Computed values

HSE06 predicts that TaO2At (Cmcm) has a theoretical least direct gap of 1.32 eV, a theoretical band gap with spin-orbit coupling of 0.81 eV and a theoretical least direct gap with spin-orbit coupling of 0.81 eV.